{"compound": "an isolated pair of neutral Li and In atoms", "system": "lowest electronic state found, classical scattering by the repulsive part of the potential, by centre-of-mass energy", "method": "scalar-relativistic ωB97M-V", "remark": "not checked against measurements", "momentum-transfer cross section at 100 eV [Å²]": 2.17, "momentum-transfer cross section at 300 eV [Å²]": 1.12, "momentum-transfer cross section at 1000 eV [Å²]": 0.472, "momentum-transfer cross section at 3000 eV [Å²]": 0.189}
{"compound": "isolated neutral Rb–Xe atom pair", "system": "vs. E_cm, classical scattering on the repulsive part of V(r), lowest state found", "method": "scalar-relativistic CCSD(T)", "remark": "not checked against measurements", "momentum-transfer cross section at 100 eV [Å²]": 6.24, "momentum-transfer cross section at 300 eV [Å²]": 3.63, "momentum-transfer cross section at 1000 eV [Å²]": 1.90, "momentum-transfer cross section at 3000 eV [Å²]": 0.994}